DFT results

Sr3NAs (Pnma), at the lattice parameters of Ca3NAs; DFT (PBEsol) (remark: doubtful: the gap is so narrow that the bands may be inverted); electron effective mass 0.40 m_e
Ag2TaNbO6 (Amm2); DFT (PBEsol); electron effective mass 0.79 m_e
GaGe2SbS5, freestanding sheet; DFT (r2SCAN); electron effective mass 0.57 m_e
InBr3, freestanding sheet; DFT (PBE); electron effective mass 0.66 m_e
PbSe, freestanding sheet, in-plane εxx = εyy = +1.2%; optB88-vdW; electron effective mass 0.13 m_e
Li5AuCl6 (C2/m); revPBE+D3; electron effective mass 0.93 m_e
CdSiMoO6 (P312); vdW-DF-C09; electron effective mass 1.10 m_e
monoclinic HfO2 (P21/c), +1% biaxial strain in the (010) plane, other dimensions held; DFT (PBE); electron effective mass 1.52 m_e
ordered AlP0.25As0.75 (Pmm2), under biaxial strain of +3% in the (001) plane, other dimensions fixed; r2SCAN+D3(BJ) (remark: doubtful); electron effective mass 0.34 m_e
CdInAlSe4, sheet; TPSS; electron effective mass 0.16 m_e
WMo3S8 (P-6m2), -1% biaxial strain in the (0001) plane; GFN1-xTB (tight binding) (remark: doubtful: it relaxed to a cell whose proportions differ from the given one's by over 8%); electron effective mass 1.00 m_e
orthorhombic Ru2Si3, applied [001]–[100] shear of +3.6%; DFT (PBEsol); electron effective mass 1.32 m_e [experiment: unstrained Ru2Si3 (orthorhombic, Pbcn): electron mass = 3.9 m_e (derived from temperature dependence of transport, Hall mobility and Seebeck)]
cubic spinel Ge3N4; DFT (PBEsol); electron effective mass 0.40 m_e
Ta2O5 (Cmmm); DFT (PBE) (remark: doubtful); electron effective mass 0.41 m_e
Si2CO6 (C2); DFT (LDA); electron effective mass 0.54 m_e
KLiH2Te2 (Pm), +1.6% [001] uniaxial strain; MS2; electron effective mass 0.70 m_e